Relaxed structures from a DFT study of Bi on As's site at the Ga core of the Frank partial of vacancy type in GaAs (F-43m)

They can include metastable forms and reference structures, such as a clean host or a free molecule. Learned potentials proposed many of the starting structures, and made any amorphous part.

The defect in the dipole's cell (As307BiGa308), relaxed in r2SCAN:
616
Lattice="21.3215 -21.2769 -1.8854 20.0624 21.2769 1.9412 0 0 16.0337" pbc="T T T"
As 23.969 -11.873 0.05
Ga 26.288 -11.04 0.029
As 26.29 -8.582 0.033
Ga 28.537 -7.614 0.01
As 33.073 -7.479 0.034
Ga 7.864 -6.636 0.044
As 28.507 -5.204 0.025
Ga 24.008 -4.542 0.041
As 7.915 -4.168 0.032
Ga 30.553 -3.881 0.041
Ga 10.279 -3.615 -0.032
Ga 3.354 -2.954 0.03
As 24.102 -2.108 0.039
Ga 29.543 -1.692 0.019
Ga 26.363 -1.219 0.028
As 3.502 -0.47 0.042
As 19.113 -18.342 0.095
Ga 21.497 -17.577 0.096
As 21.585 -15.114 0.073
Ga 23.941 -14.336 0.06
Ga 16.946 -14.095 0.079
As 17.001 -11.631 0.071
Ga 19.347 -10.946 0.065
Ga 12.428 -10.399 0.077
As 19.38 -8.497 0.062
As 12.446 -7.945 0.089
Ga 21.702 -7.753 0.052
Ga 14.814 -7.389 0.059
Ga 35.289 -6.307 0.071
As 21.708 -5.308 0.053
As 14.848 -4.958 0.06
Ga 17.193 -4.328 0.066
As 35.296 -3.796 0.071
Ga 37.642 -2.862 0.058
As 17.247 -1.911 0.089
Ga 19.561 -1.174 0.068
Ga 12.705 -0.597 0.094
As 37.754 -0.359 0.076
Ga 35.442 0.561 0.173
Ga 14.956 2.113 0.216
As 12.601 1.733 0.869
Ga 9.473 7.564 1.787
As 7.359 6.183 1.938
As 14.094 7.648 1.924
As 9.533 10.021 1.876
Ga 11.69 11.316 1.916
Ga 27.46 -14.29 2.035
As 27.474 -11.788 2.04
Ga 29.687 -10.625 2.014
As 29.761 -8.162 2.031
Ga 25.15 -7.767 2.04
Ga 31.896 -6.793 2.037
As 25.148 -5.316 2.043
Ga 27.405 -4.387 2.028
As 31.891 -4.28 2.04
As 4.506 -3.832 2.032
Ga 6.895 -3.163 2.034
Ga 34.062 -2.947 2.047
As 27.729 -1.956 2.029
Ga 22.995 -1.248 2.049
As 7.176 -0.651 2.022
Ga 4.817 0.319 2.02
Ga 31.872 1.006 2.029
As 22.979 1.179 2.048
Ga 25.281 1.96 2.041
As 4.97 2.82 2.01
As 32.156 3.489 2.016
Ga 7.376 3.607 2.017
Ga 34.541 4.052 2.035
As 25.295 4.366 2.025
As 18.537 4.52 2.044
Ga 27.638 4.938 2.024
Ga 20.823 5.304 2.027
As 34.649 6.533 2.018
As 27.72 7.37 2.008
As 20.844 7.742 1.993
Ga 30.098 7.877 2.013
Ga 23.157 8.483 1.997
Ga 16.339 8.575 1.963
As 30.121 10.331 2.001
As 23.186 10.926 1.982
As 16.31 11.015 1.951
Ga 25.525 11.61 1.99
Ga 18.613 11.862 1.964
As 25.562 14.057 1.978
As 18.638 14.319 1.955
Ga 20.977 15.104 1.965
As 21.046 17.564 1.958
As 22.685 -18.406 2.104
Ga 17.939 -17.489 2.095
As 25.119 -15.146 2.067
As 18.062 -15.01 2.081
Ga 20.424 -14.276 2.078
As 20.479 -11.813 2.068
As 13.545 -11.327 2.072
Ga 22.815 -11.044 2.056
Ga 15.898 -10.712 2.074
As 22.841 -8.586 2.054
As 15.923 -8.263 2.074
As 8.958 -7.561 2.055
Ga 18.27 -7.621 2.067
Ga 11.308 -6.96 2.063
As 18.295 -5.185 2.071
As 11.325 -4.477 2.069
Ga 20.609 -4.454 2.06
Ga 13.733 -4.115 2.066
As 20.69 -2.018 2.061
As 13.709 -1.72 2.075
Ga 16.085 -1.078 2.08
As 34.07 -0.303 2.08
Ga 38.986 0.451 2.067
As 16.255 1.313 2.092
Ga 18.52 2.092 2.063
Ga 13.995 5.255 2.126
As 11.571 4.741 2.536
As 12.744 1.495 3.385
As 10.849 6.878 3.663
Ga 12.899 8.268 3.908
As 12.895 10.698 3.928
Ga 26.276 -11.039 4.045
As 26.283 -8.579 4.046
As 12.447 -7.931 4.045
Ga 28.515 -7.581 4.028
As 33.077 -7.473 4.042
As 28.5 -5.183 4.037
Ga 24.012 -4.544 4.05
Ga 30.556 -3.878 4.041
Ga 3.357 -2.958 4.029
Ga 29.545 -1.694 4.013
Ga 26.37 -1.229 4.045
As 3.514 -0.475 4.003
Ga 1.179 0.397 4.002
As 30.534 0.505 4.039
As 26.397 1.152 4.045
Ga 15.04 2.107 4.027
As 8.556 2.614 4.045
As 35.618 3.05 4.036
Ga 3.752 3.653 3.997
As 28.734 4.122 4.042
As 21.912 4.453 4.038
Ga 31.122 4.484 4.037
Ga 24.217 5.196 4.045
Ga 17.431 5.342 4.046
As 31.208 6.943 4.018
Ga 33.571 7.492 4.023
As 24.269 7.626 4.002
As 17.44 7.773 3.987
Ga 26.607 8.283 3.99
Ga 19.734 8.584 3.998
As 26.64 10.716 3.987
As 19.749 11.033 3.975
Ga 29.013 11.257 4.002
Ga 15.138 11.748 3.96
Ga 22.074 11.798 3.983
As 15.162 14.22 3.958
As 22.12 14.255 3.972
Ga 24.473 14.972 3.983
Ga 17.471 15.121 3.96
As 17.506 17.592 3.952
Ga 19.876 18.396 3.96
As 19.994 20.873 3.958
As 19.11 -18.345 4.102
Ga 21.496 -17.582 4.107
As 21.581 -15.119 4.085
Ga 23.937 -14.341 4.074
Ga 16.943 -14.104 4.082
As 23.962 -11.876 4.063
As 17 -11.639 4.075
Ga 19.347 -10.949 4.072
Ga 12.433 -10.383 4.06
As 19.38 -8.499 4.069
Ga 21.703 -7.755 4.06
Ga 14.812 -7.368 4.084
Ga 7.857 -6.631 4.059
Ga 35.28 -6.274 4.058
As 21.711 -5.31 4.061
As 14.839 -4.932 4.093
Ga 17.189 -4.325 4.076
As 7.901 -4.16 4.063
As 35.287 -3.745 4.05
Ga 37.642 -2.85 4.064
As 24.105 -2.11 4.053
As 17.248 -1.907 4.066
Ga 19.56 -1.168 4.056
Ga 12.711 -0.789 4.135
As 37.714 -0.352 4.055
Ga 8.252 0.113 4.147
Ga 35.358 0.515 4.058
As 19.558 1.262 4.092
Ga 21.854 2.019 4.053
As 15.171 4.499 4.087
Ga 10.269 -3.64 4.176
Ga 11.029 3.088 4.25
As 10.355 -1.222 4.816
Ga 28.611 1.832 4.799
Ga 9.559 7.326 5.786
As 9.598 9.875 5.832
As 7.348 6.147 5.901
As 13.995 7.515 5.941
Ga 11.688 11.306 5.925
Ga 27.494 -14.31 6.047
As 27.489 -11.803 6.036
Ga 29.717 -10.668 5.957
As 29.775 -8.189 6.004
Ga 31.894 -6.785 6.038
Ga 27.411 -4.377 6.046
As 31.89 -4.272 6.046
As 4.472 -3.848 6.042
As 27.749 -1.948 6.045
As 34.125 -0.342 6.049
Ga 4.677 0.34 6.03
Ga 31.935 0.873 6.039
Ga 25.222 1.914 6.039
As 4.956 2.823 5.999
As 32.153 3.416 6.03
Ga 7.378 3.601 6.017
Ga 34.526 4.028 6.034
As 25.341 4.344 6.028
Ga 27.67 5.066 6.025
Ga 20.806 5.292 6.042
As 34.647 6.516 6.026
As 27.707 7.463 6.012
As 20.857 7.734 5.998
Ga 30.103 7.889 6.015
Ga 16.252 8.503 5.984
Ga 23.167 8.484 6.003
As 30.13 10.342 6.007
As 23.188 10.925 5.989
As 16.289 10.964 5.968
Ga 25.531 11.59 5.996
Ga 18.594 11.838 5.977
As 25.562 14.043 5.99
As 18.632 14.301 5.966
Ga 20.972 15.094 5.974
As 21.047 17.557 5.964
As 22.696 -18.405 6.113
Ga 17.937 -17.488 6.1
As 25.138 -15.147 6.075
As 18.059 -15.008 6.089
Ga 20.42 -14.275 6.086
As 20.477 -11.811 6.077
As 13.534 -11.307 6.076
Ga 22.812 -11.041 6.067
Ga 15.897 -10.726 6.078
As 22.84 -8.583 6.064
As 15.924 -8.282 6.076
Ga 25.149 -7.761 6.051
As 8.971 -7.568 6.06
Ga 18.268 -7.626 6.074
Ga 11.357 -7.089 6.078
As 25.153 -5.31 6.054
As 18.291 -5.192 6.076
As 11.41 -4.662 6.084
Ga 20.603 -4.459 6.065
Ga 13.746 -4.011 6.101
Ga 6.838 -3.165 6.064
Ga 34.075 -2.958 6.054
As 20.662 -2.026 6.067
As 13.858 -1.568 6.142
Ga 22.973 -1.258 6.055
Ga 16.206 -1.035 6.087
As 6.932 -0.635 6.084
Ga 38.964 0.45 6.059
As 22.943 1.169 6.051
As 16.054 1.366 6.133
Ga 18.385 2.106 6.079
As 18.508 4.531 6.069
Ga 13.901 5.069 6.074
As 12.107 3.431 6.385
As 10.385 -1.187 7.342
Ga 28.611 1.834 7.273
As 10.704 6.861 7.843
Ga 12.832 8.195 7.936
As 12.876 10.657 7.935
Ga 26.289 -11.039 8.044
As 26.292 -8.581 8.049
Ga 28.54 -7.614 8.023
As 33.071 -7.46 8.049
As 28.513 -5.205 8.039
As 7.916 -4.168 8.049
Ga 10.279 -3.616 7.986
Ga 3.356 -2.955 8.046
Ga 26.367 -1.224 8.039
Ga 8.338 0.209 7.964
Ga 1.177 0.398 8.029
As 30.533 0.505 8.037
Ga 35.358 0.514 8.04
As 26.398 1.157 8.034
As 8.587 2.822 8.046
As 35.617 3.048 8.035
Ga 3.772 3.654 8.004
As 28.733 4.129 8.013
As 21.92 4.451 8.039
Ga 31.122 4.485 8.018
Ga 24.222 5.195 8.012
As 31.208 6.945 8.017
Ga 33.567 7.506 8.02
As 24.267 7.625 8.012
As 17.452 7.768 7.981
Ga 26.606 8.28 8.031
Ga 19.742 8.58 7.992
As 26.636 10.712 8.011
As 19.752 11.027 7.981
Ga 29.008 11.255 8.008
Ga 15.113 11.748 7.957
Ga 22.075 11.792 7.99
As 15.146 14.234 7.952
As 22.114 14.246 7.98
Ga 24.462 14.96 7.987
Ga 17.466 15.124 7.964
As 17.509 17.597 7.956
Ga 19.882 18.402 7.965
As 20.002 20.88 7.956
As 19.113 -18.342 8.104
Ga 21.497 -17.577 8.108
As 21.585 -15.114 8.088
Ga 23.941 -14.336 8.076
Ga 16.946 -14.095 8.092
As 23.97 -11.873 8.066
As 17.001 -11.631 8.086
Ga 19.347 -10.946 8.081
Ga 12.428 -10.399 8.095
As 19.38 -8.497 8.079
As 12.445 -7.945 8.107
Ga 21.701 -7.753 8.068
Ga 14.814 -7.388 8.076
Ga 7.865 -6.636 8.06
Ga 35.278 -6.273 8.067
As 21.708 -5.308 8.069
As 14.848 -4.958 8.078
Ga 24.008 -4.542 8.056
Ga 17.193 -4.328 8.083
Ga 30.558 -3.88 8.051
As 35.287 -3.744 8.066
Ga 37.643 -2.851 8.071
As 24.104 -2.108 8.055
As 17.247 -1.911 8.105
Ga 29.547 -1.696 8.056
Ga 19.561 -1.174 8.084
Ga 12.705 -0.597 8.112
As 3.509 -0.471 8.056
As 37.715 -0.354 8.064
As 19.564 1.256 8.051
Ga 21.858 2.017 8.052
As 15.113 4.514 8.117
Ga 17.389 5.34 8.079
Ga 14.954 2.111 8.232
Ga 10.729 4.355 8.16
As 12.599 1.733 8.887
Ga 9.473 7.567 9.802
As 14.095 7.646 9.938
As 9.533 10.026 9.892
Ga 11.688 11.328 9.928
Ga 29.687 -10.626 10.031
As 29.761 -8.162 10.046
Ga 27.405 -4.386 10.041
As 4.506 -3.833 10.049
As 27.729 -1.956 10.048
As 7.177 -0.651 10.04
As 34.07 -0.303 10.018
Ga 4.818 0.319 10.038
Ga 31.872 1.005 10.047
Ga 25.281 1.96 10.04
As 4.97 2.821 10.027
As 32.156 3.489 10.042
Ga 7.377 3.608 10.034
Ga 34.541 4.052 10.028
As 25.295 4.366 10.037
Ga 27.638 4.938 10.032
Ga 20.824 5.303 10.041
As 7.36 6.184 9.955
As 34.649 6.534 10.024
As 27.72 7.37 10.019
As 20.845 7.742 10.009
Ga 30.097 7.877 10.019
Ga 23.158 8.482 10.013
Ga 16.341 8.571 9.976
As 30.121 10.331 10.014
As 23.187 10.925 9.999
As 16.314 11.01 9.96
Ga 25.526 11.609 10.004
Ga 18.615 11.861 9.98
As 25.562 14.056 9.995
As 18.642 14.317 9.969
Ga 20.98 15.103 9.981
As 21.048 17.562 9.974
As 22.681 -18.405 10.119
Ga 17.951 -17.474 10.104
As 25.118 -15.146 10.083
As 18.069 -14.999 10.096
Ga 20.429 -14.27 10.094
Ga 27.459 -14.29 10.051
As 20.481 -11.809 10.084
As 27.474 -11.788 10.056
As 13.546 -11.332 10.089
Ga 22.817 -11.042 10.073
Ga 15.899 -10.713 10.091
As 22.841 -8.585 10.07
As 15.923 -8.264 10.091
Ga 25.151 -7.766 10.055
As 8.958 -7.562 10.072
Ga 18.27 -7.621 10.084
Ga 11.308 -6.96 10.081
Ga 31.896 -6.793 10.059
As 25.148 -5.315 10.057
As 18.295 -5.186 10.088
As 11.325 -4.478 10.087
Ga 20.609 -4.454 10.076
As 31.891 -4.28 10.056
Ga 13.733 -4.115 10.083
Ga 6.895 -3.164 10.051
Ga 34.062 -2.947 10.064
As 20.689 -2.018 10.078
As 13.709 -1.72 10.092
Ga 22.995 -1.248 10.063
Ga 16.085 -1.078 10.097
Ga 38.986 0.451 10.053
As 22.978 1.179 10.057
As 16.254 1.312 10.108
Ga 18.52 2.09 10.076
As 18.538 4.519 10.06
Ga 13.994 5.253 10.142
As 11.57 4.741 10.552
As 12.744 1.496 11.402
As 10.849 6.878 11.677
Ga 35.44 0.563 11.926
Ga 12.899 8.268 11.919
As 12.895 10.698 11.936
As 15.162 14.22 11.946
Ga 28.513 -7.581 12.04
As 35.295 -3.796 12.046
Ga 3.355 -2.958 12.045
As 3.507 -0.474 12.017
As 37.751 -0.358 12.043
Ga 1.169 0.398 12.012
As 30.46 0.534 12.023
Ga 15.04 2.107 12.044
As 35.634 3.079 12.025
Ga 3.75 3.653 12.013
Ga 31.108 4.507 12.047
As 31.204 6.958 12.029
Ga 33.573 7.484 12.038
As 24.269 7.626 12.017
As 17.44 7.773 12.003
Ga 26.607 8.285 12.002
Ga 19.735 8.584 12.014
As 26.639 10.717 12.002
As 19.75 11.032 11.992
Ga 29.014 11.257 12.016
Ga 15.138 11.748 11.961
Ga 22.075 11.797 12
As 22.121 14.254 11.99
Ga 24.473 14.971 12
Ga 17.471 15.122 11.97
As 17.506 17.592 11.962
Ga 19.876 18.397 11.972
As 19.994 20.873 11.956
As 19.106 -18.336 12.119
Ga 21.494 -17.582 12.123
As 21.582 -15.117 12.101
Ga 23.938 -14.34 12.091
Ga 16.942 -14.106 12.099
As 23.962 -11.875 12.08
As 17 -11.64 12.092
Ga 26.276 -11.04 12.061
Ga 19.347 -10.949 12.089
Ga 12.436 -10.387 12.077
As 26.282 -8.579 12.062
As 19.38 -8.5 12.086
As 12.448 -7.933 12.062
Ga 21.703 -7.755 12.076
As 33.078 -7.492 12.056
Ga 14.813 -7.368 12.101
Ga 7.857 -6.633 12.076
Ga 35.29 -6.309 12.055
As 21.711 -5.31 12.077
As 28.494 -5.182 12.052
As 14.839 -4.932 12.11
Ga 24.012 -4.545 12.065
Ga 17.189 -4.325 12.093
As 7.9 -4.16 12.08
Ga 30.552 -3.879 12.051
Ga 37.641 -2.86 12.077
As 24.103 -2.111 12.069
As 17.247 -1.907 12.083
Ga 29.542 -1.69 12.051
Ga 19.56 -1.168 12.072
Ga 26.366 -1.224 12.055
As 26.358 1.157 12.061
As 19.555 1.262 12.106
Ga 21.851 2.02 12.062
As 8.555 2.614 12.062
As 28.722 4.139 12.059
As 15.171 4.499 12.103
As 21.911 4.453 12.053
Ga 24.216 5.197 12.058
Ga 17.432 5.341 12.062
Ga 10.269 -3.64 12.193
Ga 12.71 -0.788 12.151
Ga 8.249 0.113 12.165
Ga 11.029 3.089 12.268
As 10.354 -1.222 12.833
Ga 28.556 1.854 12.812
Ga 9.559 7.323 13.802
As 9.598 9.869 13.847
As 7.347 6.146 13.917
Ga 11.69 11.294 13.938
Ga 29.713 -10.682 13.974
As 29.758 -8.209 14.02
Ga 4.67 0.34 14.047
As 4.953 2.822 14.016
As 32.127 3.464 14.046
Ga 7.376 3.599 14.034
As 25.334 4.348 14.045
Ga 27.66 5.082 14.042
As 34.647 6.501 14.043
As 13.995 7.517 13.955
As 27.704 7.475 14.029
As 20.857 7.734 14.015
Ga 30.1 7.896 14.032
Ga 16.251 8.506 13.997
Ga 23.167 8.483 14.02
As 30.13 10.346 14.024
As 23.188 10.924 14.007
As 16.286 10.968 13.977
Ga 25.531 11.589 14.014
Ga 18.592 11.839 13.991
As 25.561 14.042 14.007
As 18.628 14.303 13.98
Ga 20.97 15.096 13.99
As 21.044 17.559 13.98
As 22.692 -18.405 14.132
Ga 17.949 -17.472 14.126
As 25.136 -15.149 14.092
As 18.066 -14.997 14.108
Ga 20.425 -14.269 14.103
Ga 27.492 -14.314 14.064
As 20.479 -11.808 14.094
As 27.485 -11.809 14.053
As 13.536 -11.312 14.093
Ga 22.814 -11.039 14.084
Ga 15.897 -10.727 14.096
As 22.841 -8.582 14.081
As 15.924 -8.283 14.093
Ga 25.149 -7.76 14.068
As 8.972 -7.568 14.078
Ga 18.268 -7.627 14.091
Ga 11.357 -7.089 14.094
Ga 31.876 -6.841 14.055
As 25.15 -5.31 14.07
As 18.291 -5.193 14.093
As 11.41 -4.662 14.1
Ga 20.603 -4.46 14.082
Ga 27.407 -4.377 14.063
As 31.846 -4.357 14.063
Ga 13.746 -4.011 14.117
As 4.47 -3.848 14.058
Ga 6.836 -3.165 14.081
Ga 34.051 -3.179 14.072
As 20.661 -2.027 14.084
As 27.739 -1.947 14.062
Ga 22.971 -1.259 14.072
Ga 16.206 -1.035 14.104
As 6.927 -0.635 14.101
Bi 34.093 -0.396 14.066
Ga 38.962 0.458 14.076
Ga 31.767 0.97 14.056
As 22.92 1.168 14.068
Ga 25.191 1.919 14.056
Ga 18.386 2.107 14.096
Ga 34.525 4.004 14.051
As 18.508 4.532 14.087
Ga 13.9 5.07 14.09
Ga 20.806 5.292 14.059
As 13.857 -1.568 14.159
As 16.055 1.366 14.15
As 12.108 3.43 14.403
Ga 28.557 1.856 15.294
As 10.384 -1.186 15.359
As 10.704 6.86 15.859
Ga 8.336 0.209 15.98
Ga 3.769 3.652 16.022
As 28.721 4.146 16.03
Ga 31.109 4.509 16.042
Ga 24.221 5.196 16.033
As 31.204 6.96 16.039
Ga 33.57 7.498 16.039
As 24.267 7.625 16.031
As 17.448 7.773 15.998
Ga 12.832 8.193 15.953
Ga 19.741 8.581 16.009
As 12.877 10.652 15.952
As 26.636 10.713 16.03
As 19.749 11.029 15.997
Ga 29.008 11.254 16.028
Ga 15.114 11.743 15.974
Ga 22.072 11.793 16.007
As 15.145 14.226 15.968
As 22.111 14.247 15.997
Ga 24.459 14.961 16.004
Ga 17.462 15.121 15.98
As 17.507 17.597 15.972
Ga 19.879 18.404 15.982
As 19.998 20.883 15.973
Ga 1.166 0.399 16.052
As 30.458 0.534 16.087
As 26.359 1.161 16.052
As 19.561 1.257 16.072
Ga 21.855 2.018 16.077
As 8.586 2.822 16.062
As 35.634 3.075 16.079
As 15.112 4.516 16.134
As 21.919 4.451 16.058
Ga 17.388 5.344 16.096
Ga 26.605 8.282 16.053
Ga 10.729 4.355 16.177
